| formula | system | theory | remark | log10 of the site-normalized backward rate constant in s⁻¹ at unit coverages, 300 °C |
|---|---|---|---|---|
| the reaction H2* → 2 H* on Mo(321) precovered with 5.4 SiCl per nm² | 1.11 nm² cell | harmonic transition-state theory on r2SCAN+rVV10//rev-vdW-DF2 | the same calculation in rev-vdW-DF2 missed its lab check on clean surfaces' barriers; an adsorbed state may be short-lived; the layer is metastable | 4.1 |
| surface reaction BO(ads) → B(ads) + O(ads) on Si-terminated t-MoSi$_2$(112), t = tetragonal | - | harmonic transition-state theory on r2SCAN+rVV10//rev-vdW-DF2 | the same calculation in rev-vdW-DF2 missed its lab check on barriers; the surface itself rearranges; an adsorbed atom has sunk below the surface; a lower path, on which other bonds change too, may exist | -0.4 |